With r²SCAN+rVV10, we obtain for germanium replacing gallium in CrGaF₄ in C2/c (1 in every 6 substituted) (remark: doubtful: it includes the strain energy of another functional's geometry) a substitution energy of 1.05 eV. Calculations on tin replacing gallium (site 1 of 8) in ordered GaTe₀.₁₂₅Se₀.₅S₀.₃₇₅ in P3m1 (1 in every 24 substituted) with rVV10 yield a substitution energy of 1.25 eV. With r²SCAN+D3(BJ), we obtain for selenium replacing phosphorus in RbZnP in P6̄m2 (1 in every 12 substituted) (remark: doubtful) a substitution energy of -0.25 eV. With rVV10, we obtain for silicon replacing antimony in stibioclaudetite (SbAsO₃) (1 in every 8 substituted) a substitution energy of -0.72 eV. With r²SCAN+D3(BJ)-ATM, we obtain for Sc substituting for Ti in Ti4Ir7Si6 in Im-3m (1 in 8) a substitution energy of -1.24 eV. Calculations on zinc replacing niobium in CrB-type niobium monoboride (1 in every 14 substituted) with r²SCAN+SOC (remark: doubtful: it includes the strain energy of another functional's geometry) yield a substitution energy of 3.28 eV. Calculations on silicon replacing gallium (site 2 of 2) in ordered Ga₀.₆Al₀.₄As in I4̄m2 (1 in every 9 substituted) with PET-MAD-S 1.6 (machine-learned potential) yield a substitution energy of 0.82 eV. Calculations on sodium replacing zirconium in zirconium disilicide (ZrSi₂) in C2/c (1 in every 10 substituted) with SCAN+rVV10 (remark: doubtful: it includes the strain energy of another functional's geometry) yield a substitution energy of 3.53 eV. Calculations on gallium replacing nickel in MgRh₂NiN in P4/mmm (1 in every 6 substituted) with r2SCAN meta-GGA (remark: doubtful: it includes the strain energy of another functional's geometry) yield a substitution energy of 0.35 eV. With HSE06 hybrid DFT, we obtain for indium replacing germanium in K₃H₂GeNO₃ in P1̄ (1 in every 4 substituted) a substitution energy of 4.18 eV. With MACE-MPA-0 (machine-learned potential), we obtain for bismuth replacing arsenic in BaZrAs₂O₈ in P3̄ (1 in every 6 substituted) a substitution energy of 2.98 eV. Calculations on Al substituting for Ge in Hf5Ge3 in P63/mcm (1 in 12) with HSE06 hybrid DFT yield a substitution energy of 0.87 eV. With r²SCAN+SOC, we obtain for gallium replacing silicon (next to 5 Ir and 4 Ta) in TaIrSi in P2₁/m (1 in every 12 substituted) (remark: doubtful: it includes the strain energy of another functional's geometry) a substitution energy of 1.10 eV. With r²SCAN+SOC, we obtain for lanthanum replacing scandium (8-fold site) in Sc₄IrPt₂Zn in R3̄m (1 in every 16 substituted) (remark: doubtful: it includes the strain energy of another functional's geometry) a substitution energy of 1.38 eV. With DFT (PBEsol), we obtain for zinc replacing gallium in Ti₄GaC₂S in P6̄m2 (1 in every 4 substituted) a substitution energy of 0.97 eV. Calculations on zinc replacing palladium (site 3 of 4) in Pd₂₀Te₇ in R3̄ (1 in every 20 substituted) with r²SCAN+SOC (remark: doubtful: it includes the strain energy of another functional's geometry) yield a substitution energy of 0.05 eV.